Calculated properties

* Lu2Mo3O12 (lutetium molybdate) (P-42_1m): r2SCAN meta-GGA density 5.00 g/cm³, energy above competing phases 13 meV/atom, cohesive energy 6.20 eV/atom
* CsNi5Ge3 (P4/mmm): r2SCAN+rVV10 density 7.10 g/cm³, energy above competing phases 92 meV/atom, cohesive energy 4.36 eV/atom, states at Fermi level 0.43 per eV per atom
* LiCa7Te8F48 (I4mm): r2SCAN meta-GGA density 2.90 g/cm³, energy above competing phases 115 meV/atom, cohesive energy 4.00 eV/atom
* Y5Mo2O12 (C2/m): r2SCAN meta-GGA density 5.50 g/cm³, energy above competing phases -34 meV/atom, cohesive energy 6.82 eV/atom